DFT results

Within LDA, a neutral vacancy on the tin sublattice (VSn) (site 1 of 5) in Sn5Ge4Si (#8) (30-atom supercell, referenced to the pure elements) (remark: doubtful: it includes the strain energy of another functional's geometry) is found to have an E_f of 2.6 eV.
MgSc2Au4In (11-20) (#166) (slab thickness = 7.0 Å) was studied in SOGGA, where its average DOS within approximately ±0.2 eV of the Fermi level equals 0.567 states/eV per atom.